Computed values

With rev-vdW-DF2, we obtain for tantalum at the indium position in WZ InAs (doped with 12.5% tantalum) (remark: doubtful: the moment doesn't fit the electron count, so bands are partly filled on this k-mesh) a total magnetization of the cell of 1.43 μB and a maximum spin magnetic moment on a single atom of 0.728 μB. With GGA-PBEsol, we obtain for a neutral vacancy on the iodine sublattice in Ba2H3I (P-3m1, trigonal) (supercell size: 24 atoms) a total magnetization of the cell of 1 μB and a maximum spin magnetic moment on a single atom of 0.012 μB. Calculations on a neutral vacancy on the niobium sublattice (site 2 of 3) in TaNb3O10 (P1, triclinic) (supercell size: 28 atoms) with r²SCAN yield a total magnetization of the cell of 1 μB and a maximum spin magnetic moment on a single atom of 0.430 μB. With LAK, we obtain for a neutral La vacancy (site 2 of 2) in La2YScO6 (Pm) (30-atom cell) a total magnetization of the cell of 1 μB and a maximum spin magnetic moment on a single atom of 0.569 μB. Calculations on tin at the indium position in InGaS3 (P61, hexagonal) (1 out of 6) with GGA-PBEsol (remark: doubtful) yield a total magnetization of the cell of 0.246 μB and a maximum spin magnetic moment on a single atom of 0.051 μB. Calculations on rhenium at the yttrium position in YVO4 (I41/amd, tetragonal) (1 out of 8) with GGA-PBEsol yield a total magnetization of the cell of 2 μB and a maximum spin magnetic moment on a single atom of 1.136 μB. With r²SCAN+D4, we obtain for a neutral vacancy on the aluminum sublattice in AlPO4 (Cmcm, orthorhombic) (supercell size: 48 atoms) a total magnetization of the cell of 2.947 μB and a maximum spin magnetic moment on a single atom of 0.559 μB. Calculations on aluminum at the silicon position in NaInSi2O6 clinopyroxene (1 out of 8) with GGA-PBEsol yield a total magnetization of the cell of 0.995 μB and a maximum spin magnetic moment on a single atom of 0.323 μB. With r²SCAN, we obtain for a neutral vacancy on the hydrogen sublattice in CoC6N6H3 (P-31m, trigonal) (supercell size: 32 atoms) a total magnetization of the cell of 1 μB and a maximum spin magnetic moment on a single atom of 0.240 μB. Calculations on Ge substituting for Au in AuPO4 (C2/c) (1 in 6) with r²SCAN yield a total magnetization of the cell of 1 μB and a maximum spin magnetic moment on a single atom of 0.572 μB. With r²SCAN+rVV10, we obtain for rhenium at the manganese position in Rb2NaMnO4 (P21/m, monoclinic) (1 out of 4) a total magnetization of the cell of 6 μB and a maximum spin magnetic moment on a single atom of 1.549 μB. With LDA+U, we obtain for neutral manganese on the antimony site (4-fold site) in YbMnSb2 (P4/nmm, tetragonal) (supercell size: 32 atoms) (remark: doubtful; 4f moments left out) a total magnetization of the cell of 3.655 μB and a maximum spin magnetic moment on a single atom of 4.232 μB.